{"compound": "BaSn2O3", "space_group": "C2/c", "method": "mBEEF", "remark": "doubtful", "me* [mₑ]": 0.60}
{"compound": "Na2LiCoH6", "space_group": "Fm-3m, no. 225", "method": "v2-sregTM", "me* [mₑ]": 0.93}
{"compound": "Ag2HfSe3", "space_group": "C2/m, no. 12", "system": "under 2 GPa pressure", "method": "r²SCAN", "me* [mₑ]": 1.58}
{"compound": "C27H20OS2", "space_group": "P-1, no. 2", "method": "r²SCAN", "me* [mₑ]": 5.08}
{"compound": "Na3Ba3As2Bi", "space_group": "P-62m, no. 189", "system": "under 3 GPa pressure", "method": "LDA", "me* [mₑ]": 0.20}
{"compound": "C6H6O7", "space_group": "P212121", "system": "at 2 GPa", "method": "HSE06+D3(BJ)", "remark": "doubtful", "me* [mₑ]": 4.32}
{"compound": "C2H6Hg2O6S2", "space_group": "C2/c", "system": "at 3 GPa", "method": "r2SCAN+D4", "me* [mₑ]": 0.66}
{"compound": "Mg5OSe4", "space_group": "Immm", "method": "HSE06", "me* [mₑ]": 0.20}
{"compound": "C4I4S3", "space_group": "P-1, no. 2", "method": "LDA", "remark": "doubtful", "me* [mₑ]": 0.85}
{"compound": "LaInS2", "space_group": "R-3m", "system": "+3% biaxial strain in the (0001) plane, other dimensions held", "method": "HSE06", "me* [mₑ]": 0.83}
{"compound": "ScCa2TaO6", "space_group": "Fm-3m, no. 225", "system": "in the ScPb2TaO6 lattice", "method": "PBEsol", "me* [mₑ]": 0.55}
{"compound": "Y2ScAlN4", "space_group": "Pmmm, no. 47", "method": "r²SCAN", "remark": "doubtful", "me* [mₑ]": 0.28}
{"compound": "Ca2CrO3Cl", "space_group": "P4/nmm, no. 129", "method": "HSE06+D3(BJ)", "me* [mₑ]": 1.89}
{"compound": "carbon dioxide-I", "system": "-1.5% [110] uniaxial strain", "method": "rev-vdW-DF2", "me* [mₑ]": 0.72}
{"compound": "Cu2MnHfS4", "space_group": "Fmm2", "method": "AM05", "me* [mₑ]": 0.91}
{"compound": "KGdSeS", "space_group": "P2/m, no. 10", "method": "HSE06", "me* [mₑ]": 0.51}